| crystal | symmetry | case | functional | result | experimental value |
|---|---|---|---|---|---|
| Al2GeSiO7 | Cm | (010) surface, 7.8 Å film | DFT-PBEsol | E_vac − E_VBM 7.4 eV | - |
| orthorhombic TiGe2O6 | #21 | - | MACE-MPA-0 (machine-learned potential) | V/N 18 Å³ per atom | - |
| tetragonal ordered Ba0.5Sr0.5TiO3 | #123 | - | MACE-MPA-0 (machine-learned potential) | V/N 13 Å³ per atom | - |
| zinc-blende CdO(110) surface | - | 7.1 Å thick layer | MACE-MPA-0 (machine-learned potential) | specific surface energy 0.7 J/m² | CdO (Fm-3m): mean surface energy = 0.5 J/m² (rough surface enthalpy from heat of dissolution of powder, heat of solution calorimetry) |